When rhombohedral Br2 Cs1 In1 (space group No. 166) (+0.75% isotropic strain within the (0001) plane) is calculated with DFT (r2SCAN), the ΔE vs. the undeformed cell is 0.168 meV/atom and the mean in-plane stress (negative in compression) is 0.085 GPa.
When trigonal Ag1 F6 Ga1 Sn1 (space group No. 143) (+1.5% isotropic strain within the (0001) plane) is calculated with PBEsol+D3(BJ) (remark: doubtful: this method may have relaxed the cell to another structure than the given one), the ΔE vs. the undeformed cell is 1.675 meV/atom and the mean in-plane stress (negative in compression) is 1.340 GPa.
We ran MACE-MPA-0 (machine-learned potential) on monoclinic Ca1 Se2 Sn1 Sr2 Te2 (space group No. 10) (under +1.2% shear between [001] and [010]) and found that its ΔE vs. the undeformed cell is 0.341 meV/atom and its stress in shear is 0.279 GPa.
When trigonal C1 Ge2 Si5 (space group No. 156) (under +0.75% shear between [11-20] and [1-100]) is calculated with hybrid DFT (HSE06), the ΔE vs. the undeformed cell is 0.194 meV/atom and the stress in shear is 0.483 GPa.
We ran HISS on trigonal Cd1 Hg5 S4 Te2 (space group No. 156) (+3% uniaxial deformation along [11-20]) and found that its ΔE vs. the undeformed cell is 3.572 meV/atom and its uniaxial stress (+ tensile, − compressive) is 1.450 GPa.
When InGaAl2P2Sb2 (space group P2) (-1.2% biaxial strain in the (001) plane) is calculated with PET-OMat-S (machine-learned potential), the ΔE vs. the undeformed cell is 2.062 meV/atom and the mean in-plane stress (negative in compression) is -1.048 GPa.
When chalcopyrite silver gallium sulfide (+0.75% uniaxial deformation along [001]) is calculated with DFT-PBEsol, the ΔE vs. the undeformed cell is 0.135 meV/atom and the uniaxial stress (+ tensile, − compressive) is 0.278 GPa.
We ran PET-OMat-S (machine-learned potential) on monoclinic K3 S1 Sc3 Se2 Te3 (space group No. 8) (+0.8% uniaxial deformation along [100]) and found that its ΔE vs. the undeformed cell is 0.311 meV/atom and its uniaxial stress (+ tensile, − compressive) is 0.434 GPa.
When monoclinic Cd1 Mg2 O4 Zn1 (space group No. 8) (+1% isotropic strain within the (001) plane) is calculated with DFT-PBEsol, the ΔE vs. the undeformed cell is 1.176 meV/atom and the mean in-plane stress (negative in compression) is 1.461 GPa.
When tetragonal F1 H2 K2 Rb1 (space group No. 139) (-0.75% isotropic strain within the (001) plane) is calculated with DFT (r2SCAN), the ΔE vs. the undeformed cell is 0.395 meV/atom and the mean in-plane stress (negative in compression) is -0.383 GPa.
We ran PET-MAD-S 1.6 (machine-learned potential) on magnesium metasilicate ilmenite (+1.5% uniaxial deformation along [1-100]) and found that its ΔE vs. the undeformed cell is 2.303 meV/atom and its uniaxial stress (+ tensile, − compressive) is 5.578 GPa.
When rhombohedral PtS2 (platinum disulfide) (space group No. 166) (-2.4% isotropic strain within the (0001) plane) is calculated with GFN1-xTB (tight binding) (remark: doubtful: it relaxed to a cell whose proportions differ from the given one's by over 8%), the ΔE vs. the undeformed cell is 6.562 meV/atom and the mean in-plane stress (negative in compression) is -2.469 GPa.
We ran DFT (r2SCAN) on orthorhombic ordered BeTe0.75Se0.25 (space group No. 38) ((010) biaxial strain, ε∥ = +3%, ε⊥ = 0) and found that its ΔE vs. the undeformed cell is 16.37 meV/atom and its mean in-plane stress (negative in compression) is 3.693 GPa.
We ran OFR2 on CsVOBrCl3 (space group P1) (-2% biaxial strain in the (100) plane) and found that its ΔE vs. the undeformed cell is 1.482 meV/atom and its mean in-plane stress (negative in compression) is -0.391 GPa.
When InGa3P2Sb2 (space group R3m) (+4.5% shear strain between [11-20] and [1-100]) is calculated with PET-OMAD-S (machine-learned potential), the ΔE vs. the undeformed cell is 4.118 meV/atom and the stress in shear is 1.123 GPa.
When hexagonal Br1 Li10 N3 (space group No. 187) (+2% isotropic strain within the (0001) plane) is calculated with MACE-MPA-0+D3(BJ) (machine-learned potential), the ΔE vs. the undeformed cell is 3.502 meV/atom and the mean in-plane stress (negative in compression) is 2.181 GPa.